First-principles data

When YScAl4N6 (space group Pm) is calculated with HSE06 hybrid DFT (remark: doubtful: it includes the strain energy of another functional's geometry), the mixing enthalpy with respect to P2/m YSc5N6 and P2/m YAl5N6 is 93.93 meV atom⁻¹. We ran PET-OMat-S (machine-learned potential) on a vanadium substitutional on titanium in TiNb2Ga4 (space group I4/mmm) (1 out of 4) and found that its substitutional energy is 1.32 eV. When a neutral vacancy on the strontium sublattice (site 1 of 2) in ordered Sr2NBr0.5I0.5 (space group R-3m) (relative to the pure elements, supercell of 32 atoms) is calculated with r2SCAN meta-GGA, the defect formation energy is 4.40 eV. When RuCu8Al3 (space group P3m1) is calculated with r2SCAN+SOC, the formation energy is -0.18 eV atom⁻¹.